DFT results

formula, symmetry, case, theory, lowest optical phonon frequency at Γ (imaginary shown as negative) [1/cm]
Ba3In2As3P, C2, under 2 GPa pressure, HSE06, 43.91